Formula	System	Theory	Remark	Result
product complex of the gas-phase silylation MnCp2 + SiH4 → Mn(SiH3)Cp + CpH	sextet	PW6B95-D3(BJ)//ωB97X-D3(BJ)	not checked against measurements; a ground state's spin is unsure	enthalpy change from the free reactants at 298 K 75.0 kJ mol⁻¹
MgCl$_2$ surface with (10-14) orientation	reaction Mg(SCH3)2* → Mg vacancy + Mg(SCH3)2(g) at a top Mg atom (originally bonded to 5 Cl), periodic surface cell, 1.56 nm² in area	RPBE//r2SCAN+rVV10	not checked against measurements	desorption energy of the volatile etch product 1.89 eV
Ta_HfV_S defect pair in a free-standing 1T-HfS$_2$ monolayer	-	HSE06	depends on the cell's size; a lower bound, as the guest's own compounds aren't counted; not checked against measurements	defect formation energy in the neutral charge state, Hf-rich limit, bulk bcc Ta as the Ta reservoir 3.23 eV; defect formation energy in the neutral charge state, S-rich limit, bulk bcc Ta as the Ta reservoir 0.57 eV
clean gold (111) surface	ordered monolayer of the carboxylic acid C7HF5O2 (R-COOH → RCOO* + ½ H2, R = pentafluorophenyl), 3.92 molecules/nm², 2 per cell	BEEF-vdW on rev-vdW-DF2 geometries	this kind of calculation missed its lab check; such changes were mostly too negative; without the herringbone reconstruction	ΔWF upon coating 1.14 eV